Simulation summary

Compound; Space group; System; Theory; Remark; Result
triclinic HgGaAlSe3Te; P1; -; DFT-r2SCAN; -; hole mass (harmonic mean over directions) 0.351 m_e
tetragonal MgLa2C2; I4/mmm; -; DFT-HSE06; doubtful: it includes the strain energy of another functional's geometry; energy of formation 0.12 eV/atom
monoclinic TeSe3O8; Pm; under uniaxial strain of +2% in the [010] direction, other dimensions fixed; DD-r2SCANH; -; "calculated smallest direct gap 5.703 eV; median energy of the optical transitions 9.075 eV"
tetragonal Ti3Pd5; P4/mmm; -; DFT-PBEsol; -; "elastic constant C33 292.6 GPa; elastic constant C44 66.58 GPa; Poisson's ratio (Hill average) 0.388"